formula; symmetry; case; functional; remark; thermodynamically stable defect charge state at the core, midgap Fermi level [e]; most stable charge state in the bulk with the Fermi level at mid-gap [e]; +1/0 charge-state transition energy at the dislocation core, referenced to the bulk valence band edge [eV]; (+2/+1) transition level above the bulk valence band maximum for the defect in bulk material [eV]; (+1/0) transition level above the bulk valence band maximum for the defect in bulk material [eV]
SiC; P63mc, #186; O on C's site at the C core of the Frank partial of vacancy type, 4H, 1/4[0001] Burgers vector, ⟨11-20⟩ line, (0001) fault, lowest core configuration found, one defect per 12.3 Å of dislocation line; HSE06 on r2SCAN geometries; not checked against measurements; 1; 2; 1.60; 2.12; 2.33